BeTe (space group No. 216), (111) intrinsic stacking fault
functional: LDA on r²SCAN geometries
−eΔφ across the fault, going toward the cation face (φ = electrostatic potential): -0.052 eV